| formula | symmetry | case | method | remark | result |
|---|---|---|---|---|---|
| Hf2TaSe4Te2 | C2/m | - | HSE06+D3(BJ) | - | density of states within about 0.2 eV of the Fermi level 0.245 states/eV per atom |
| Ta3W2Mo | P2/m | (100) face, 8.4 Å slab | hybrid DFT (HSE06) | doubtful: it includes the strain energy of another functional's geometry | surface energy 3.52 J/m² |
| In3Ga3SSe5 | Cm | sheet, 2 layers | HSE06+D3 | - | theoretical band gap 2.11 eV |
| Ba2CaTeO6 | - | thin film exposing the (110) face, approximately 12 Å thick, with S on the outermost O sites | DFT (r2SCAN) | - | ionization energy 4.97 eV |
| Zr3O | P6322 | - | DFT-PBEsol | - | density of states within about 0.4 eV of the Fermi level 0.699 states/eV per atom |
| ScZrCu4Ga2 | P-6m2 | (11-20) surface, 4.2 Å film | BEEF-vdW | doubtful: it includes the strain energy of another functional's geometry | surface energy 1.33 J/m² |
| Mn2CoBi3S6 | C2/m | - | PET-OMat-S (machine-learned potential) | - | transverse speed of sound in a polycrystal 1.776 km/s; elastic Debye temperature 217.3 K |
| Hf4ZrS4Se6 | Cm | isolated sheet, number of layers: 1 | rVV10 | - | cleavage energy 0.38 J/m² |
| Cd4ZnSSe4 | R3m | - | PET-MAD-S 1.6 (machine-learned potential) | - | lowest optical phonon at the zone centre (negative if imaginary) 25.32 cm⁻¹ |
| VRuCoSi3 | R3m | neutral ruthenium monovacancy, 24 atoms per supercell | MS1 | - | density of states within about 0.4 eV of the Fermi level 0.435 states/eV per atom |
| Hg6SeTe5 | P2 | neutral tellurium monovacancy (site 1 of 3), 24-atom supercell, referenced to the pure elements | LAK | doubtful: it includes the strain energy of another functional's geometry | formation energy 0.60 eV |
| CoCu7 | I4/mmm | neutral antisite cobalt on the copper sublattice (site 3 of 3), in the copper-rich limit, using a cell of 32 atoms | DFT (r2SCAN) | doubtful: the run may have ended in a false, metastable or unconverged electronic or spin state | formation energy 0.02 eV |
| Cs2BaCd2O4 | C2/m | (010) face, 7.9 Å slab | hybrid DFT (HSE06) | - | theoretical band gap 2.78 eV |
| AgCu9 | P4/mmm | (101) face, 5.1 Å slab | DFT (r2SCAN) | - | work function 4.42 eV |
| YP5 | P21/m | - | r2SCAN+SOC | - | theoretical widest gap near the Fermi level 0.338 eV; theoretical gap between filled and empty levels 0.338 eV |
| KBaBi | P63/mmc | - | PET-MAD-S 1.6 (machine-learned potential) | - | lowest optical phonon at the zone centre (negative if imaginary) 52.27 cm⁻¹ |